Simulation summary

compound	space group	theory	density of states within about 0.2 eV of the Fermi level [states/eV per atom]
tetragonal HfTaC₂	#129	HSE03	0.227